{"formula": "Si0.5Ge0.5(100)-(2×1), with one H on each dimer atom", "case": "F atom (in F4S, which has no bond to the surface; bonded to S; F-S 1.56 Å; one of 2 alike) of reacted SF6 (split into F4S (with no bond to the surface) and 2 × F (on Si)), coverage 0.82 per nm²", "xc": "r2SCAN ΔSCF on r2SCAN+rVV10 geometries", "remark": "not checked against measurements; one random arrangement of the alloy; other products may be lower", "F 1s initial-state shift vs. S-bound F in SF6(g) [eV]": 0.28}